Computed values

With a collision-limit estimate on r²SCAN-D4//PBE0-D3(BJ), we obtain for the gas-phase reaction Bi(OiPr)3 → Bi(OiPr)2 + OiPr (remark: not checked against measurements) a log10(k∞,max/s⁻¹) at 200 °C of -8.5, a log10(k∞,max/s⁻¹) at 300 °C of -3.4 and a log10(k∞,max/s⁻¹) at 400 °C of 0.2. Calculations on a Ga atom (bonded to 4 O; 3.81 Å from the defect) at an O vacancy holding one H (charge -1; as H on metal; the missing O was bonded to 2 Ga and 2 Zn; nearest metals Ga at 1.8 Å, Zn at 2.5 Å, Ga at 2.9 Å, In at 3.3 Å and Zn at 3.5 Å) in underdense amorphous InGaZnO4 of density 5.24 g/cm³ with r2SCAN (remark: not checked against measurements; a learned potential made the glass; it may ionize in a larger cell; metals trap two of the electrons, and in HSE06 such forms are almost never as stable as charge +1; includes a lasting rearrangement of the glass; without the cell's charged background, about 0.2 eV higher per unit of positive charge; with the core hole its sign may differ) yield a Ga 1s binding energy shift without final-state effects, relative to the Ga average in the defect-free film of 0.11 eV and a change in the atom's initial-state Ga 1s binding energy on introducing the defect of 0.04 eV. Calculations on the reaction ethanedithiol → C2H5S2* + H* (by S-H scission; ethanedithiol = 1,2-ethanedithiol) on pristine Ru(0001) (1.01 nm² slab cell, gas phase at 10 Pa) with transition-state theory on rev-vdW-DF2//r²SCAN+rVV10 (remark: this method missed its lab check on sticking probabilities; an upper limit; no saddle was found) yield a log10 of the reaction probability per impingement at T = 250 °C of 0.0. Calculations on a vacancy of Ge in rutile GeO2 (P42/mnm) (charge 0, spin 1, about Cs symmetry, nucleus: Ge with 6 O at 1.73 to 2.17 Å, 2.96 Å from the atom with the most spin) with r²SCAN on HSE06 geometries (remark: a lower, rearranged state exists; the state is in doubt; the ground state is unsure) yield an e²qQ/h of ⁷³Ge of 51.3 MHz and a site spin magnetisation (Voronoi-cell integration) of 0.006 electrons. With r²SCAN+rVV10, we obtain for an S atom (in C6H5S; bonded to C, and to 2 Co of the surface) of reacted PhSH (split into C6H5S (on Co) and H (on Co)) on bare Co(0001) surface (areal coverage of 1.19 per square nanometer) (remark: other products may be lower) a bonded S–C distance of 1.78 angstrom, a shortest S–Co bond length to the surface of 2.25 angstrom, a maximum S–Co bond distance to the substrate of 2.31 angstrom and a height above the topmost non-hydrogen atom of the adsorbate-free surface of 1.9 angstrom. With B2GP-PLYP-D3(BJ)//ωB97X-D3(BJ), we obtain for dissociative ionization of gaseous IrH(PF3) by electron impact to give IrH + PF3⁺ + 2 e⁻ (remark: not checked against measurements; includes a large, rough spin-orbit shift) a 0 K thermochemical threshold energy of 13.80 eV. With transition-state theory on r²SCAN+rVV10, we obtain for one NO molecule in hydrogenated amorphous carbon (a-C:H) with 36% H (modelled as C96H54) (at one cell's bottleneck, centred 1.7 Å from the nearest atom of the undisturbed glass, closest contact N to H 1.81 Å) (remark: not checked against measurements; the glass is a bond-switching model; the search can miss sites where the gas takes an electron or reacts; may hold only below about 10^5 Pa; uncertain by an order of magnitude or more; a real film may be far more permeable) a log10 permeability coefficient (mol m⁻¹ s⁻¹ Pa⁻¹) for that cell at 25 °C, dilute gas of -28.2. Calculations on a Ga vacancy near the interface of Al2O3 on GaN(0001) (1.6 Å into the GaN from interface 2, the N face, (000-1), of GaN against Al2O3, at a site bonded to 4 N, Fermi level at the VBM of GaN, against α-Ga) with HSE06 (remark: one site in one model; the defect moves or rebonds away from this site; not converged with the cell's size; a hybrid's energy for a metal is a doubtful reference; not checked against measurements) yield an E_f (q = +4) of 2.96 eV. Calculations on a surface Ru atom (bonded to 6 Al and 4 Ru, and to C and Al of the adsorbate; 0.1 Å above the adsorbate-free surface's top heavy atom) beside reacted AlMe2(OiPr) (split into C4H10AlO (on Al and Ru) and CH3 (on Ru)) on clean RuAl(110) (areal coverage of 1.00 per square nanometer) with PBEsol ΔSCF on r²SCAN+rVV10 geometries (remark: its lab check passed, but had no case like this; its calibration, in a metal, may not carry over; other products may be lower) yield a BE(Ru 3d5/2) relative to the Fermi edge with single-line experimental calibration of 278.87 eV. With ωB97M-V//r²SCAN+rVV10, we obtain for the reaction O-AlEt2* + H2O + H2O → O-AlEt(OH)* + C2H6 + H2O (co-reactant's ligand exchange; following O-H* + AlEt3 → O-AlEt2* + C2H6; the grafted Al is bonded to one O and one OH of the surface) on α-cristobalite SiO2(101) surface with a single-silanol density of 4.9 nm⁻² (1.63 nm² supercell) (remark: not checked against measurements) a coadsorption energy of the two molecules prior to reaction (negative when bound) of -1.41 eV, an overall reaction energy, from separated reactants to separated products of -1.86 eV, an energy of the adsorbed products relative to the separated reactants, before desorption of -3.04 eV and an E_des (both gaseous products together) of 1.18 eV. With PBEsol, we obtain for the band of the N-H stretch of hydrogen-bonded NH bonded to two Si (the lower in wavenumber of 2 such; one mode per cell) on a-Si2N2O with NH2, OH and NH surface densities of 1.7, 3.4 and 3.4 nm⁻² (1.2 nm² surface cell) (remark: not checked against measurements; one small patch, and a learned potential made the glass; rough, from few k-points) an in-plane IR intensity per cell (x + y) of 890 km/mol. With r²SCAN+rVV10, we obtain for a 6-atom Sb cluster on monolayer h-BN (lowest form found, unreacted with the surface) (remark: this method missed its lab check) a per-atom dissociation energy of the supported cluster into isolated adatoms of 2.16 eV, a detachment energy of one atom to an isolated adatom of 2.65 eV, an E_bind per atom, free-atom reference (positive = stable) of 2.33 eV, a fragmentation energy into adsorbed clusters of 4 and 2 atoms of 1.28 eV and a fragmentation energy into adsorbed clusters of 3 and 3 atoms of 2.63 eV.